DFT results

PET-OMat-S (machine-learned potential) run on HfSc2Au (space group P4/mmm) (remark: without LO-TO splitting) finished: highest optical phonon frequency at Γ = 201 cm-1
GGA-PBEsol run on perovskite TaKO3, shear strain of +2.4% between the [110] and [001] directions finished: lowest optical-branch frequency at the BZ center (negative for an imaginary mode) = 27.31 cm-1
LDA run on cubic Mg3CaTe4 (space group Pm-3m, cubic) finished: incompressibility = 50 GPa
r2SCAN+rVV10 run on tetragonal Cu4Ni2Y (space group I4/mmm, tetragonal), same cell size and shape as YNi2Zn4 finished: N(E) within ~0.2 eV of EF = 0.498 states/eV per atom
LDA run on monoclinic Ga2SrO4 (space group C2, monoclinic), same cell size and shape as SrAl2O4 finished: calculated electronic band gap = 3.22 eV [experimental value: unstrained Ga2SrO4 (phase not stated): optical gap 4.7 eV (optical absorption)]
GGA-PBEsol run on trigonal Al3Ga2InP6 (space group P3m1, trigonal) finished: V/N = 21.1 Å³/atom
r2SCAN+rVV10 run on trigonal SnLiSb (space group P3m1, trigonal) (remark: doubtful: two programs disagree under rev-vdW-DF2) finished: lattice parameter c = 5.262 Å
r2SCAN+D4 run on tetragonal CuLa2LiO2S2 (space group P-4m2, tetragonal), (100)-plane biaxial strain: +1.6%, cell clamped out of plane finished: lowest optical-branch frequency at the BZ center (negative for an imaginary mode) = 61.72 cm-1, average ε∞ = 5.731, orientationally averaged refractive index in the long-wavelength limit = 2.394
HSE run on tetragonal ordered AlP0.4As0.6 (space group I-4m2, tetragonal), 6 GPa finished: calculated electronic band gap = 2.00 eV
HSEsol run on cubic YLaMg4 (space group F-43m, cubic) finished: calculated electronic band gap = 0.00 eV
PET-OMat-S+D3(BJ) (machine-learned potential) run on monoclinic NbOCl2Br (space group C2/m, monoclinic), 4 GPa (remark: without LO-TO splitting) finished: highest optical phonon frequency at Γ = 420 cm-1
MS-PBEl run on orthorhombic Ga3PAsSb (space group Imm2, orthorhombic) finished: harmonic mean of the directional hole effective masses = 0.086 m0
revPBE0 run on CaY4Se7 (space group Cm) finished: calculated direct band gap = 2.691 eV
GGA-PBEsol run on Rb3TeF (space group Pm-3m), +2% biaxial strain in the (001) plane finished: E_strain = 3.143 meV atom⁻¹, average in-plane stress (tensile positive) = 0.831 GPa
MACE-MPA-0 (machine-learned potential) run on TiAl2Si (space group I-4m2) finished: lowest optical-branch frequency at the BZ center (negative for an imaginary mode) = 175.4 cm-1
SevenNet-l3i5 (machine-learned potential) run on rhombohedral CoLaH6 (space group R-3m, rhombohedral) finished: V/N = 8.3 Å³/atom
GGA-PBEsol run on rhombohedral AgCsF2 (space group R-3m, rhombohedral) finished: lowest optical-branch frequency at the BZ center (negative for an imaginary mode) = 62.69 cm-1, average ε∞ = 2.318, orientationally averaged refractive index in the long-wavelength limit = 1.523, extraordinary minus ordinary refractive index = 0.013
r2SCAN+D3(BJ) run on Cd2GeSiN4 (space group I-4) finished: lowest optical-branch frequency at the BZ center (negative for an imaginary mode) = 123.9 cm-1, average ε∞ = 5.642, orientationally averaged refractive index in the long-wavelength limit = 2.375, extraordinary minus ordinary refractive index = -0.048
r²SCAN run on Ga3AlPAs3 (space group R3m) finished: lowest optical-branch frequency at the BZ center (negative for an imaginary mode) = 53.93 cm-1
r2SCAN+D4 run on rhombohedral B3Al2P4As (space group R3m, rhombohedral) finished: N(E) within ~0.2 eV of EF = 0.078 states/eV per atom
HSE run on Cu2ZnSiSe2Te2 (space group Fmm2), +2% uniaxial strain along [001], other dimensions held finished: calculated electronic band gap = 1.03 eV
GGA-PBEsol run on Si4C3Ge (space group I-42m), +1.6% uniaxial strain along [001] finished: E_strain = 2.157 meV atom⁻¹, tension-positive uniaxial stress = 3.565 GPa
DSH run on Ag2ZnSiSe2S2 (space group C2) finished: calculated direct band gap = 2.908 eV
GGA-PBEsol run on tetragonal ThHfCl8 (space group I-4m2, tetragonal), (110)-plane biaxial strain: +1.5%, cell clamped out of plane finished: calculated electronic band gap = 3.22 eV
PET-OMAD-S (machine-learned potential) run on tetragonal ordered Cs1.5K0.5S (space group P-4m2, tetragonal) finished: incompressibility = 18 GPa
MVS run on monoclinic KBO2 (space group C2/m, monoclinic) finished: electron effective mass m* = 0.54 m0
TM run on tetragonal RhZrSc4 (space group P4/mmm, tetragonal) finished: N(E) within ~0.2 eV of EF = 1.284 states/eV per atom
HSE run on cubic AgTeF6 (space group Fm-3m, cubic), biaxial ε∥ = +1.6%, (111) plane finished: V/N = 20.9 Å³/atom
r²SCAN run on Ga2SeTe2 (space group Imm2) finished: lattice parameter along the a axis = 4.149 Å, unit cell dimension b = 12.22 Å, lattice parameter c = 5.970 Å, crystal density = 5.198 g/cc, nearest-neighbor distance averaged over all atoms = 2.473 Å, minimum distance from Te to its nearest neighbors = 2.649 Å
PBEsol+U run on BaHfV2O8 (space group P-3m1) finished: lowest optical-branch frequency at the BZ center (negative for an imaginary mode) = -25.66 cm-1
LDA (VWN) run on tetragonal CaSrB4C4 (space group I422, tetragonal) finished: calculated electronic band gap = 0.37 eV
PET-MAD-S 1.6 (machine-learned potential) run on rhombohedral In2YNaCl6 (space group R3, rhombohedral) finished: G_VRH = 7.48 GPa, E_VRH = 19.60 GPa, elastic stiffness constant C11 = 29.40 GPa, elastic stiffness constant C12 = 17.50 GPa, elastic stiffness constant C13 = 11.29 GPa, elastic stiffness constant C33 = 20.92 GPa